Calculated properties

- Rh2NiAl in P4/mmm, #123: DFT (r2SCAN) mean Bader atomic volume of rhodium 17.9 Å3, mean Bader atomic volume of nickel 10.3 Å3, mean Bader atomic volume of aluminum 5.0 Å3
- PbIrF7 in P-1: r2SCAN+rVV10 mean Bader atomic volume of lead 20.7 Å3, mean Bader atomic volume of iridium 10.6 Å3, mean Bader atomic volume of fluorine 12.6 Å3
- CaZnV2O6 in P-1, #2: r2SCAN+U mean Bader atomic volume of calcium 11.9 Å3, mean Bader atomic volume of zinc 11.4 Å3, mean Bader atomic volume of vanadium 8.2 Å3, mean Bader atomic volume of oxygen 15.7 Å3
- VPd3 in I4/mmm, #139: DFT (r2SCAN) mean Bader atomic volume of vanadium 10.2 Å3, mean Bader atomic volume of palladium 16.0 Å3
- BaSn4Bi2 in C2/m, #12: r2SCAN+rVV10 mean Bader atomic volume of barium 28.1 Å3, mean Bader atomic volume of tin 29.6 Å3, mean Bader atomic volume of bismuth 34.8 Å3
- YbPt in Pnma, #62: DFT (r2SCAN) mean Bader atomic volume of ytterbium 15.7 Å3, mean Bader atomic volume of platinum 27.8 Å3
- BaYBr4 in C2/c, #15: r2SCAN+rVV10 mean Bader atomic volume of barium 27.2 Å3, mean Bader atomic volume of yttrium 16.8 Å3, mean Bader atomic volume of bromine 35.5 Å3
- YRh4Bi in F-43m, #216: DFT (r2SCAN) mean Bader atomic volume of yttrium 14.1 Å3, mean Bader atomic volume of rhodium 17.4 Å3, mean Bader atomic volume of bismuth 21.7 Å3
- Fe7O8 in P-1: r2SCAN+U mean Bader atomic volume of iron 8.7 Å3, mean Bader atomic volume of oxygen 12.1 Å3
- Na3Ga(SO4)3 in R-3, #148: DFT (r2SCAN) mean Bader atomic volume of sodium 9.0 Å3, mean Bader atomic volume of gallium 6.7 Å3, mean Bader atomic volume of sulfur 3.5 Å3, mean Bader atomic volume of oxygen 15.6 Å3
- Al6C3N2 in R-3m: DFT (r2SCAN) mean Bader atomic volume of aluminum 4.2 Å3, mean Bader atomic volume of carbon 20.2 Å3, mean Bader atomic volume of nitrogen 18.8 Å3
- ScZr3 in Pmm2, #25: DFT (r2SCAN) mean Bader atomic volume of scandium 14.2 Å3, mean Bader atomic volume of zirconium 26.8 Å3
- ordered CeI1.5Cl1.5 in P-6, #174: r2SCAN+U mean Bader atomic volume of cerium 20.6 Å3, mean Bader atomic volume of iodine 43.0 Å3, mean Bader atomic volume of chlorine 27.1 Å3
- Ti6NiPt5 in C2/m, #12: DFT (r2SCAN) mean Bader atomic volume of titanium 9.9 Å3, mean Bader atomic volume of nickel 15.0 Å3, mean Bader atomic volume of platinum 21.2 Å3
- Zr5RuRh2 in Pbam, #55: DFT (r2SCAN) mean Bader atomic volume of zirconium 15.6 Å3, mean Bader atomic volume of ruthenium 23.4 Å3, mean Bader atomic volume of rhodium 24.1 Å3
- Mg4NiRh in P4/mmm, #123: DFT (r2SCAN) mean Bader atomic volume of magnesium 7.2 Å3, mean Bader atomic volume of nickel 35.0 Å3, mean Bader atomic volume of rhodium 36.8 Å3